HSE06 ΔSCF on r2SCAN+rVV10 geometries run on gaseous 2,4-dimethyl-1,3-pentadiene (Hdmpd), C atom (bonded to 3 H and C; the higher in binding energy of 2 such), molecule in vacuo finished: vacuum-referenced C 1s core-level binding energy calibrated against one experimental peak = 290.50 eV, shift in C 1s core ionisation energy relative to carbon attached to 4 H in CH4 gas = -0.34 eV
HSE06 ΔSCF on r2SCAN+rVV10 geometries run on hydroxylated bixbyite In2O3(111), with 3.4 bridging OH per nm², C atom (in C6H6N; bonded to N and 2 C) of the adsorbed product of the step OH* + aniline → NHPh* + H2O, coverage 0.56 per nm² (remark: the product may have lower forms) finished: C 1s BE (vs. E_vac of the adsorbate-free surface, one-point calibration to experiment) = 290.15 eV
PBEsol ΔSCF on r2SCAN+rVV10 geometries run on H–Si(111) (one Si–H bond per top-layer atom), C atom (in C2H5; bonded to 2 H and C, and to Si of the surface) of reacted C2H4 (turned into C2H5 (with H from the slab, on Si)), surface coverage 0.87 nm⁻² (remark: other products may be lower) finished: C 1s BE (vs. E_vac of the adsorbate-free surface, one-point calibration to experiment) = 288.84 eV
r2SCAN ΔSCF on r2SCAN+rVV10 geometries run on clean Mo(110), C atom (in C6H5CoO; bonded to H, 2 C and Co; one of 5 alike) of the adsorbed product of the step CoCp(CO)2 → Co(C5H5)(CO)* + CO*, surface coverage 0.89 nm⁻² (remark: its lab check passed, but had no case like this; the product may have lower forms) finished: BE(C 1s) relative to the Fermi edge with single-line experimental calibration = 284.67 eV
LAK ΔSCF on r2SCAN geometries run on Ti3AlC(001)/amorphous HfO2/Ti3AlC(001), C atom (bonded to 5 Ti at 2.06 to 2.10 Å and 1 Al at 2.07 Å; bonded to the added Al; 1.9 Å into the electrode from the electrode's outer plane) at Al on Ti's site (in the electrode's outer plane) in a stack (remark: atoms' shifts narrowly missed their lab check; one small model of the interface; the stack's own moments are left out) finished: C 1s XPS peak position in binding energy (EF = 0, calibrated to one measured peak) = 282.18 eV, C 1s core-level shift (CLS) referenced to the mean binding energy within the electrode in the absence of the defect = 0.07 eV
RPBE ΔSCF on r2SCAN+rVV10 geometries run on gaseous tris(acetylacetonato)gallium (Ga(acac)3), C atom (bonded to H and 2 C; one of 3 alike), molecule in vacuo (remark: its lab check passed, but lacked some of these elements) finished: vacuum-referenced C 1s core-level binding energy calibrated against one experimental peak = 289.28 eV, shift in C 1s core ionisation energy relative to carbon attached to 4 H in CH4 gas = -1.56 eV
r2SCAN ΔSCF on r2SCAN+rVV10 geometries run on gaseous tetrakis(tert-butoxo)hafnium (Hf(OtBu)4), C atom (bonded to 3 H and C; one of 12 alike), molecule in vacuo (remark: its lab check passed, but lacked some of these elements) finished: vacuum-referenced C 1s core-level binding energy calibrated against one experimental peak = 290.03 eV, shift in C 1s core ionisation energy relative to carbon attached to 4 H in CH4 gas = -0.81 eV, initial-state contribution to the C 1s core-level shift relative to C bonded to 4 H in gas-phase CH4 = 0.08 eV, C 1s BE shift due to final-state effects, referenced to C with 4 bonded H neighbors in CH4 vapor = -0.89 eV
r2SCAN ΔSCF on r2SCAN+rVV10 geometries run on a-SiO2 (4.1 OH/nm²), C atom (in C8H20HfO4; bonded to 3 H and C; C-C 1.51 Å) of reacted Hf(OEt)4 (split into C6H15HfO3 (on O) and C2H5O (on Si)), surface coverage 0.34 nm⁻² (remark: its lab check passed, but had no case like this; one small patch, and a learned potential made the glass; the surface is metastable, as it has a lower form; other products may be lower) finished: C 1s BE (vs. E_vac of the adsorbate-free surface, one-point calibration to experiment) = 290.76 eV
r2SCAN ΔSCF on r2SCAN+rVV10 geometries run on hydroxylated β-Ga2O3(010) surface with 5.8 terminal and 5.8 bridging OH groups per nm², C atom (in C6H18HfN3; bonded to 3 H and N; one of 6 alike) of the adsorbed product of the step O-H* + Hf(NMe2)4 → O-Hf(NMe2)3* + HNMe2, surface coverage 0.73 nm⁻² (remark: its lab check passed, but had no case like this; the product may have lower forms) finished: C 1s BE (vs. E_vac of the adsorbate-free surface, one-point calibration to experiment) = 290.06 eV
r2SCAN ΔSCF on r2SCAN+rVV10 geometries run on bare TiN(100) surface, C atom (bonded to 2 H, O and C) of intact adsorbed EtOH, surface coverage 0.86 nm⁻² (remark: its lab check passed, but had no case like this; the hole is probably overscreened in this small cell) finished: BE(C 1s) relative to the Fermi edge with single-line experimental calibration = 287.97 eV
RPBE ΔSCF on r2SCAN+rVV10 geometries run on clean Ir(111), C atom (in C6H14NSi; bonded to 3 H and C; one of 4 alike) of reacted SiH3(NiPr2) (split into C6H14NSi (on Ir) and 3 × H (on Ir)), surface coverage 0.98 nm⁻² (remark: its lab check passed, but had no case like this; other products may be lower; the hole is probably overscreened in this small cell; a charge-transfer final state, so the main line may lie higher) finished: BE(C 1s) relative to the Fermi edge with single-line experimental calibration = 284.73 eV
r2SCAN ΔSCF on r2SCAN+rVV10 geometries run on clean C54-TiSi2(001), C atom (bonded to H and 2 O, and to Si of the surface) of intact adsorbed HCOOH, surface coverage 0.64 nm⁻² (remark: its lab check passed, but had no case like this; the thin slab distorts; the surface is metastable, as it has a lower form) finished: BE(C 1s) relative to the Fermi edge with single-line experimental calibration = 287.17 eV
PBEsol ΔSCF on r2SCAN+rVV10 geometries run on amorphous InGaZnO4 with 6.9 OH per nm², C atom (bonded to 2 F, and to O and Ga of the surface) of intact adsorbed CF2, coverage 0.86 per nm² (remark: its lab check passed, but had no case like this; one small patch, and a learned potential made the glass; the surface is metastable, as it has a lower form; a bond of the surface opens) finished: C 1s BE (vs. E_vac of the adsorbate-free surface, one-point calibration to experiment) = 294.18 eV
r2SCAN ΔSCF on r2SCAN+rVV10 geometries run on clean Al(111), C atom (bonded to 3 H and N; one of 8 alike) of intact adsorbed Hf(NMe2)4, surface coverage 0.91 nm⁻² (remark: its lab check passed, but had no case like this; the hole is probably overscreened in this small cell) finished: BE(C 1s) relative to the Fermi edge with single-line experimental calibration = 285.82 eV
HSE06 ΔSCF on r2SCAN+rVV10 geometries run on hydroxylated monoclinic ZrO2(-111) surface (4.5 bridging OH/nm²), C atom (in C4H10O3P; bonded to 2 H, C and P) of reacted BuPO3H2 (split into C4H10O3P (on Zr) and H (on O)), surface coverage 0.75 nm⁻² (remark: its lab check passed, but had no case like this; other products may be lower) finished: C 1s BE (vs. E_vac of the adsorbate-free surface, one-point calibration to experiment) = 289.91 eV
HSE06 ΔSCF on r2SCAN+rVV10 geometries run on amorphous Si3N4 with areal densities of 4.3 × 10¹⁴ NH2/cm² and 4.3 × 10¹⁴ NH/cm², C atom (bonded to 3 H and O; one of 4 alike) of intact adsorbed Hf(OMe)4, surface coverage 0.86 nm⁻² (remark: its lab check passed, but had no case like this; one small patch, and a learned potential made the glass; the surface is metastable, as it has a lower form) finished: C 1s BE (vs. E_vac of the adsorbate-free surface, one-point calibration to experiment) = 290.57 eV
r2SCAN ΔSCF on r2SCAN+rVV10 geometries run on clean Ru(0001), C atom (in CH3O2S; bonded to 3 H and S) of reacted MeSO3H (split into CH3O2S (on Ru) and OH (on Ru)), surface coverage 0.99 nm⁻² (remark: its lab check passed, but had no case like this; other products may be lower) finished: BE(C 1s) relative to the Fermi edge with single-line experimental calibration = 285.18 eV
HSE06 ΔSCF on r2SCAN+rVV10 geometries run on surface-hydroxylated anatase TiO2(001) (4.7 OH_t/nm²), C atom (bonded to 3 H and C; 2.2 Å above the adsorbate-free surface's top heavy atom) of intact adsorbed iPrOH, surface coverage 0.78 nm⁻² (remark: the real surface's full reconstruction is left out) finished: C 1s BE (vs. E_vac of the adsorbate-free surface, one-point calibration to experiment) = 290.34 eV
r2SCAN ΔSCF on r2SCAN+rVV10 geometries run on bare W(110), C atom (bonded to 3 H and O; one of 4 alike) of intact adsorbed Hf(OMe)4, coverage 0.88 per nm² (remark: its lab check passed, but had no case like this) finished: BE(C 1s) relative to the Fermi edge with single-line experimental calibration = 286.08 eV
PBEsol ΔSCF on r2SCAN+rVV10 geometries run on bare, unpassivated (001) surface of the monoclinic polymorph of HfO2, C atom (in C5H7O2; bonded to 3 H and C; one of 2 alike) of reacted acetylacetone (enol) (split into C5H7O2 (on Hf) and H (on O)), surface coverage 0.95 nm⁻² (remark: its lab check passed, but had no case like this; the surface is metastable, as it has a lower form; other products may be lower) finished: C 1s BE (vs. E_vac of the adsorbate-free surface, one-point calibration to experiment) = 290.91 eV
RPBE ΔSCF on r2SCAN+rVV10 geometries run on gaseous ethylbenzene (PhEt), C atom (bonded to 2 H and 2 C), molecule in vacuo finished: vacuum-referenced C 1s core-level binding energy calibrated against one experimental peak = 290.54 eV, shift in C 1s core ionisation energy relative to carbon attached to 4 H in CH4 gas = -0.30 eV
RPBE ΔSCF on r2SCAN+rVV10 geometries run on bare CoSi2(111), ending in a Si-Co-Si trilayer, C atom (bonded to 2 F and C, and to Si of the surface; one of 2 alike) of intact adsorbed hexafluorobutadiene, coverage 0.91 per nm² (remark: its lab check passed, but had no case like this; at best metastable, as a reacted form is lower) finished: BE(C 1s) relative to the Fermi edge with single-line experimental calibration = 287.88 eV
r2SCAN ΔSCF on r2SCAN+rVV10 geometries run on amorphous Al2O3 with 7.2 OH per nm², C atom (bonded to 3 H and N; one of 6 alike) of intact adsorbed Al(NMe2)3, coverage 0.90 per nm² (remark: its lab check passed, but had no case like this; one small patch, and a learned potential made the glass; the surface is metastable, as it has a lower form; at best metastable, as a reacted form is lower; a bond of the surface opens) finished: C 1s BE (vs. E_vac of the adsorbate-free surface, one-point calibration to experiment) = 290.69 eV
RPBE ΔSCF on r2SCAN+rVV10 geometries run on gaseous chlorodiethylaluminium (AlEt2Cl), C atom (bonded to 3 H and C; one of 2 alike), molecule in vacuo (remark: its lab check passed, but lacked some of these elements) finished: vacuum-referenced C 1s core-level binding energy calibrated against one experimental peak = 290.48 eV, shift in C 1s core ionisation energy relative to carbon attached to 4 H in CH4 gas = -0.36 eV
r2SCAN ΔSCF on r2SCAN+rVV10 geometries run on bare NiAl(110) surface, C atom (bonded to H, 2 C and Hf; one of 5 alike) of intact adsorbed HfCp(NMe2)3, surface coverage 1.08 nm⁻² (remark: its lab check passed, but had no case like this; the hole is probably overscreened in this small cell; a charge-transfer final state, so the main line may lie higher) finished: BE(C 1s) relative to the Fermi edge with single-line experimental calibration = 285.44 eV
HSE06 ΔSCF on r2SCAN+rVV10 geometries run on 4H-SiC(0001) with a full monolayer of hydrogen atop the surface silicon atoms, C atom (in CHF2; bonded to H and 2 F, and to Si of the surface) of reacted CF2 (turned into CHF2 (with H from the slab, on Si)), surface coverage 1.02 nm⁻² (remark: other products may be lower) finished: C 1s BE (vs. E_vac of the adsorbate-free surface, one-point calibration to experiment) = 293.53 eV, C 1s chemical shift referenced to the substrate's own C 1s line = 5.50 eV
RPBE ΔSCF on r2SCAN+rVV10 geometries run on clean NiSi(010) surface (indexed in Pnma with b as the shortest axis), C atom (bonded to H, N and C, and to Si of the surface) of intact adsorbed pyridine, surface coverage 0.89 nm⁻² (remark: its lab check passed, but had no case like this; the thin slab distorts; the surface is metastable, as it has a lower form) finished: BE(C 1s) relative to the Fermi edge with single-line experimental calibration = 285.22 eV
PBEsol ΔSCF on r2SCAN+rVV10 geometries run on hydroxylated (111)-oriented MgO slab with 13.1 bridged OH groups per nm², C atom (in C2H5S, which has no bond to the surface; bonded to 2 H, C and S) of the adsorbed product of the step OH* + EtSH → SEt* + H2O, surface coverage 1.09 nm⁻² (remark: its lab check passed, but had no case like this; the product may have lower forms) finished: C 1s BE (vs. E_vac of the adsorbate-free surface, one-point calibration to experiment) = 288.27 eV
RPBE ΔSCF on r2SCAN+rVV10 geometries run on clean Cu(111), C atom (in CH3Zn; bonded to 3 H and Zn) of reacted ZnMe2 (split into CH3Zn (on Cu) and CH3 (on Cu)), surface coverage 1.14 nm⁻² (remark: its lab check passed, but had no case like this; other products may be lower; the hole is probably overscreened in this small cell) finished: BE(C 1s) relative to the Fermi edge with single-line experimental calibration = 283.24 eV
HSE06 ΔSCF on r2SCAN+rVV10 geometries run on bare Ge(100), with buckled dimers (p(2×2)), C atom (bonded to H, N and C; one of 2 alike) of intact adsorbed pyridine, coverage 0.78 per nm² (remark: less sure, as electrons probably drifted into a level that the hole pulls down) finished: C 1s BE (vs. E_vac of the adsorbate-free surface, one-point calibration to experiment) = 290.80 eV
PBEsol ΔSCF on r2SCAN+rVV10 geometries run on clean Rh(111), C atom (bonded to 3 H and Si; C-Si 1.89 Å) of intact adsorbed SiMe3(NHSiMe3), surface coverage 1.01 nm⁻² (remark: its lab check passed, but had no case like this; at best metastable, as a reacted form is lower) finished: BE(C 1s) relative to the Fermi edge with single-line experimental calibration = 283.25 eV
RPBE ΔSCF on r2SCAN+rVV10 geometries run on bare RuAl(110) surface, C atom (bonded to 3 H and N, and to Ru of the surface; one of 2 alike) of intact adsorbed Sn(NMe2)4, surface coverage 1.00 nm⁻² (remark: its lab check passed, but had no case like this; partly dissociated, with a bond stretched by over 18%; at best metastable, as a reacted form is lower) finished: BE(C 1s) relative to the Fermi edge with single-line experimental calibration = 285.21 eV